Within RPBE//PBE0-D3(BJ), the gas-phase reaction Nb(CH3)3Cl2 → Nb(CH3)2Cl2 + CH3 (remark: not checked against measurements) is found to have a reaction enthalpy at 298 K of 169.7 kJ/mol. Within RPBE//r²SCAN+rVV10, the reaction 1/2 Br2(g) → Br(surface) on Mo(110) surface carrying 14.3 adsorbed bromine atoms per nm², with no termination before adsorption (0.84 nm² supercell) (remark: r2SCAN+rVV10 missed its lab check; a rebuilt layer, which a real surface needn't reach) is found to have a mean reaction energy (from zero up to this coverage) of -1.10 eV and a mean reaction energy (from 10.7 per nm² up to this coverage) of -0.28 eV. Within r²SCAN+rVV10, the etch step (*Ge)(*GeH)2GeF + HF(g) + NH3(g) → (*Ge)(*GeH)GeF2 + *GeH2 + NH3(g) (HF breaking the Ge-Ge chain bond, with NH3 as the proton's relay) on Ge(110) surface with each topmost Ge atom bonded to one H atom (cell area 1.36 nm²) is found to have a length of the new Ge-F bond in the product of 1.76 Å and a length of the new Ge-H bond in the product of 1.55 Å. Within r²SCAN+rVV10, Y-doped wurtzite AlN with Y on 33.3% of cation sites ((0001) epitaxial film, +2% biaxial strain, alloy modeled by one Al₃₂Y₁₆N₄₈ SQS) is found to have a mean Bader charge of Al of 2.48 e, a mean Bader charge of Y of 1.97 e and a mean Bader charge of N of -2.31 e. Within HSE06, substitutional N at the O site in a-InGaZnO with In:Ga:Zn = 2:1:1 (averaged over sites, Fermi level at E_C, chemical potentials from ½N₂ and ½O₂) (remark: a learned potential made the glass; not checked against measurements, and a related check on crystals missed; a single hole may be bound too weakly) is found to have a formation energy (charge 0) of 4.78 eV. silicon nitride (No. 176) (β-Si₃N₄-type phase, (0001)[1̄21̄0] slip system, shear with all other strains free to relax) was studied in r2SCAN, where its stiffness of the softest long-wavelength acoustic wave (at 28% shear strain) equals 49.2 GPa. Within HSE06 on r²SCAN geometries, an O atom (bonded to 2 In, 1 Ga and 1 Zn at 1.81 to 2.42 Å) in amorphous InGaZnO4 of low density (5.53 g/cm³) (defect-free, quenched sample 5) (remark: such values missed their lab check; a learned potential made the glass) is found to have a quadrupole coupling C_Q of ¹⁷O of 2.45 MHz. Within r2SCAN, Sr₂Cu₂O₅ (No. 55) (DFT-r2SCAN optimised structure, c_0 < a_0 < b_0) (remark: it has a gap, or nearly one, in some functional, so may be no metal) is found to have a mean Fermi velocity of 2.50 ×10⁵ m/s. The reaction [C5H7O2]* + Mo(PhEt)2 → [C5H7O2]Mo(PhEt)* + PhEt (Mo(PhEt)2 = bis(ethylbenzene)molybdenum) at a full inhibitor layer of acetylacetone (enol) (bound by Hacac + OH* → C5H7O2* + H2O; 3.6 per nm²) on a-Al₂O₃ slab with 7.2 surface OH per nm² (surface cell area 1.11 nm²) was studied in rev-vdW-DF2//r²SCAN+rVV10 (remark: not checked against measurements; one patch of a glass that a learned potential made; the slab has a lower form), where its reaction energy (from the separated reactants to the separated products) equals 1.39 eV. interstitial H in amorphous In-Zn-O with an In/Zn atomic ratio of 1/3 (site-averaged) was studied in HSE06 (relaxed in HSE06) + transition-state theory with r²SCAN prefactors (remark: a learned potential made the glass; not checked against measurements; in r2SCAN it would probably ionise first at some sites; a larger cell would probably lower r2SCAN's barrier at some sites), where its log10 of the lowest-barrier hop's rate per second (charge -1, H moves among the metals, at 100 °C) equals 3.8, its log10 of the lowest-barrier hop's rate per second (charge -1, H moves among the metals, at 250 °C) equals 6.4 and its log10 of the lowest-barrier hop's rate per second (charge -1, H moves among the metals, at 400 °C) equals 7.8. Within rev-vdW-DF2, the band of the O-H stretch of hydrogen-bonded OH bonded to two Hf (the lower in wavenumber of 2 such; one mode per cell) on amorphous HfO2 with 6.7 OH per nm² (1.2 nm² cell) (remark: one small patch, and a learned potential made the glass) is found to have a mean length of the stretching bonds of 1.036 Å. Within r²SCAN ΔSCF on r²SCAN+rVV10 geometries, an O atom (in ClMoO2; bonded to Mo) of reacted MoO2Cl2 (split into ClMoO2 (on F, O and Zn) and Cl (on Zn)) on fluorinated wurtzite ZnO(10-10), with 11.9 F per nm² (areal coverage of 0.75 per square nanometer) (remark: not checked against measurements; the surface is metastable, as it has a lower form; other products may be lower; less sure, as electrons probably drifted into a level that the hole pulls down) is found to have a core-level O 1s binding-energy shift (relative to O bonded to Mo in gaseous MoO2Cl2) of -0.49 eV and a final-state (screening) part of the O 1s shift (relative to O bonded to Mo in gaseous MoO2Cl2) of -1.40 eV. Ni substituting for Si at the metastable form of the coincidence interface of Si-terminated NiSi2(111) with O-terminated α-quartz SiO2(0001) (substituting on the most open Si site, one antisite atom per 0.88 nm², matched at 7:4 surface cells, rotated by 19.1°, SiO2 strained by 2.4% and 2.4%) was studied in r2SCAN (remark: not checked against measurements; an idealized interface, with no sites tried inside the SiO2; the partner has distorted; the clean interface may be only metastable), where its segregation energy from a substitutional site in bulk NiSi2 (negative if bound) equals 2.00 eV. The point defect Asᵢ in w-indium(III) nitride (chemical potentials referenced to the elemental phases) was studied in HSE06 (remark: an unsure finite-size correction; a lower state may be missing; not checked against measurements), where its formation energy with Fermi level in mid gap equals 2.26 eV, its most stable charge with Fermi level in mid gap equals 3 e and its formation energy with Fermi level at valence band top (charge +3) equals 1.25 eV. gaseous PO2Cl (name: chlorodioxophosphorus) was studied in ωB97X-D3(BJ), where its P-O distance (center to ligand) equals 1.449 Å, its P-Cl distance equals 1.973 Å, its Cl-P-O angle equals 113 degrees and its O-P-O angle equals 134 degrees. Within PBEsol + non-self-consistent spin-orbit coupling on rescaled r²SCAN geometries, an unsupported 1.75-nm-thick nanosheet with (0001) faces, made of molybdenum phosphide (No. 187) (conduction along [11̄00] at 300 K, 11 layers of atoms, each face ending in phosphorus) (remark: not checked against measurements) is found to have a ballistic conductance per width (Fermi level shifted by -0.2 eV) of 8.68 G₀/nm, a ballistic conductance per width (Fermi level shifted by -0.1 eV) of 9.57 G₀/nm, a ballistic conductance per width (Fermi level shifted by +0.1 eV) of 14.0 G₀/nm and a ballistic conductance per width (Fermi level shifted by +0.2 eV) of 12.7 G₀/nm. the adsorption system BH₂OC(CF₃)(CHC(CF₃)(O)) on ruthenium (0001) was studied in rev-vdW-DF2, where its longest O-C bond length within the adsorbate equals 1.50 Å, its longest C-C bond length within the adsorbate equals 1.54 Å and its longest C-F bond length within the adsorbate equals 1.38 Å. Within ωB97X-D3(BJ), the gas-phase silylation Ta((CH3)3CN)(N(CH3)2)3 + SiH4 → Ta((CH3)3CN)(N(CH3)2)2(SiH3) + HN(CH3)2 is found to have a Ta-N distance (reacting bond in the first reactant) of 2.00 Å, a Ta-N Mayer bond order (reacting bond in the first reactant) of 1.06, a Hirshfeld charge on the Ta in the first reactant of 0.67 e, a H-Si distance (reacting bond in the second reactant) of 1.48 Å and a H-Si Mayer bond order (reacting bond in the second reactant) of 0.96. Within LAK with a full core hole on r²SCAN geometries, an O atom (neighbours Ga at 1.93 Å (which has 5 O), In at 2.13 Å (6 O), In at 2.16 Å (6 O), Zn at 2.31 Å (5 O)) in non-crystalline In–Ga–Zn oxide with [In]:[Ga]:[Zn] = 3:1:2 (melt-quench model no. 1, without defects, 1 eV smearing, energy calibration from the experimental ZnO peak position) (remark: such values missed their lab check; a learned potential made the glass) is found to have an onset of the O K-edge absorption (where the cross-section reaches 0.25 Mb) of 531.95 eV, a centroid of the O K-edge absorption (over 528 to 548 eV) of 538.06 eV, a peak energy of the O K-edge absorption (1st of 2 peaks) of 534.0 eV and a peak energy of the O K-edge absorption (2nd of 2 peaks) of 538.7 eV. The reaction Cl* + aniline → NHPh* + HCl on alpha-cristobalite SiO₂(101) with a surface Cl concentration of 4.9 atoms nm⁻² (surface cell area 1.63 nm², p = 10 Pa) was studied in transition-state theory on ωB97M-V//r²SCAN+rVV10 (remark: r2SCAN+rVV10 missed its lab check on sticking probabilities), where its log10 of the net rate per site in s⁻¹, ignoring competing reactions (150 °C) equals -9.0, its log10 of the net rate per site in s⁻¹, ignoring competing reactions (250 °C) equals -7.6, its log10 of the net rate per site in s⁻¹, ignoring competing reactions (350 °C) equals -6.5 and its log10 of the net rate per site in s⁻¹, ignoring competing reactions (450 °C) equals -5.8. AlMeCl2 adsorbed on bare Cu(111) (associative (non-dissociative) adsorption at 1.14 nm⁻²) was studied in rev-vdW-DF2, where its shortest bond from adsorbate Al to surface Cu equals 2.50 Å. CHF₃/Cu₂O(111), clean surface (associative (non-dissociative) adsorption at 0.81 nm⁻²) was studied in ωB97M-V//r²SCAN+rVV10 (remark: not checked against measurements; the surface is metastable, as it has a lower form), where its adsorption energy (negative if bound) equals -0.39 eV. antipolar orthorhombic (Pbca) HfO₂ co-doped with 12.5 cat.% Lu and 12.5 cat.% Nb (σ = 0, single SQS configuration, Hf₂₄Lu₄Nb₄O₆₄) was studied in r²SCAN+rVV10, where its mean Bader charge of Lu equals 2.22 e, its mean Bader charge of Hf equals 2.73 e, its mean Bader charge of Nb equals 2.88 e and its mean Bader charge of O equals -1.34 e. Ir in place of one Si atom 4.5 Å below the Si-terminated CoSi2(111) surface was studied in RPBE on rescaled rev-vdW-DF2 geometries (remark: the same calculation in rev-vdW-DF2 missed its lab check on pure metals; the thin clean slab is slightly more stable with its upper planes slid), where its substitution energy (Ir taken from solid Ir, Si returned to solid Si) equals 0.25 eV and its segregation energy (from the like site 6.1 Å deep, negative if this site is favored) equals -0.03 eV.